PbBi2Te4, sheet, two layers, parallel, Te over Te by rev-vdW-DF2 => binding energy of the two layers 0.171 J/m²